First-principles data

1. isolated HfO₂(011) slab of 5 cation layers cleaved from the bulk polar orthorhombic Pmn21 phase, indexed with a = 3.4 Å, b = 5.1 Å, c = 3.8 Å, 2 × (O → NH) per 43 Å² on each surface: r2SCAN+rVV10 (remark: not checked against measurements) bulk energy difference ΔE, parent phase minus monoclinic (P21/c) phase 109.9 meV per cation